{"formula": "amorphous InGaZnO4 (cooled at 3 K/ps)", "case": "O atom (bonded to 1 In, 1 Ga and 1 Zn; 2.79 Å from the defect) at an O vacancy holding two H (charge +2; as one H on metal and a hydroxyl; the missing O was bonded to 1 In, 1 Ga and 2 Zn; nearest metals Ga at 1.9 Å, Zn at 2.1 Å, Zn at 2.5 Å, In at 2.6 Å and Ga at 3.5 Å)", "xc": "r²SCAN", "remark": "not checked against measurements; a learned potential made the glass; includes a lasting rearrangement of the glass; without the cell's charged background, about 0.2 eV higher per unit of positive charge; with the core hole its sign may differ", "initial-state O 1s core-level shift (CLS) from the mean O binding energy in the defect-free film [eV]": -0.30, "initial-state contribution to the O 1s binding energy shift, referenced to the same atom with no defect present [eV]": -0.01}